Q: What does PBEsol give for Al2GaLuO6 [R3] (remark: doubtful: it includes the strain energy of another functional's geometry)?
A: The ΔH_mix relative to LuAlO3 (R32) and GaAlO3 (R32) is -2.873 meV atom⁻¹.

Q: What does PET-MAD-S 1.6+D3(BJ) (machine-learned potential) give for a sheet of ordered Bi2S1.5Te1.5 [C2/m] (number of layers: 1)?
A: The formation enthalpy is -0.31 eV/atom.